DFT results

Formula, Space group, Case, Functional, Remark, Result
tetragonal Ca2AlO4, I4/mmm, "neutral V_Al, 35-atom cell", HSE06, -, D(E) averaged from about 0.4 eV below to about 0.4 eV above E_F 0.469 states/eV per atom
tetragonal RhCo2Ni9, P4/mmm, "neutral Co_Rh, 48-atom cell, from the pure elements", r²SCAN+rVV10, doubtful: it includes the strain energy of another functional's geometry, E_f 0.0 eV
Sr4OCl6, P63mc, "neutral Cl vacancy (4-fold site), 44-atom cell", r2SCAN, -, net spin magnetisation per cell 1 μ_B; largest local magnetic moment (spin contribution) 0.025 μ_B
tetragonal NaHgPS4, I-4, -, HISS, -, CBM effective mass 0.44 mₑ
cubic MgZrPdAg(110) surface, F-43m, 18.6 Å film, PBEsol, -, D(E) averaged from about 0.2 eV below to about 0.2 eV above E_F 0.679 states/eV per atom
tetragonal Ir2Co(101) surface, I4/mmm, 10.3 Å film, HSE06, -, net magnetization 0.9 μB per atom
orthorhombic Ca8BiSbTe4Br2, C222, -, r2SCAN, -, optical absorption threshold at 10 per micron 2.339 eV; power reflection coefficient at 589 nm 25.50 %; refractive index n (λ = 589 nm) 3.020; k (589 nm) 0.234; refractive index n (λ = 193 nm) 1.655; k (193 nm) 1.845
NbW3S3Se5, Pm, "neutral Se vacancy (site 1 of 5), 24-atom cell, from the pure elements", HSE06, doubtful: it includes the strain energy of another functional's geometry, E_f 2.3 eV